Calculated properties

Compound, Space group, Functional, DOS at the Fermi level [per eV per atom]
TaV₂P (tantalum vanadium phosphide), Cmcm, DFT (r2SCAN), 0.49
Pd₅AuSi (palladium gold silicide), P4/mmm, DFT (r2SCAN), 0.34